With r²SCAN+rVV10, we obtain for a short-circuited IrO2(100)/HfO2(001)/IrO2(100) capacitor with a polar Pca2_1 film and O-terminated electrodes (8 cation planes thick, rutile IrO2 strained to fit the film, abrupt single-domain model, polarization counted from cubic fluorite, polarized from bottom to top, with one O moved from the film's outermost layer into the electrode at the bottom interface, one per 79 Å², neutral cell) (remark: this method missed its lab check; the electrode is strained by up to 5.1%; includes a slide or shear of the stack; the film became distorted at an interface) a ΔE for O transfer (film → electrode) of 4.42 eV.
With RPBE on r²SCAN+rVV10 geometries, we obtain for a shorted HfO2 FeCAP (Pca21 phase, (001) orientation) with IrAl(110) on both sides (8 cation planes thick, CsCl-type IrAl strained to fit the film, abrupt single-domain model, polarization counted from cubic fluorite, polarized from bottom to top, with one O moved from the film's outermost layer into the electrode at the top interface, one per 79 Å², neutral cell) (remark: the same calculation in r2SCAN+rVV10 missed its lab check) a ΔE for O transfer (film → electrode) of 4.03 eV.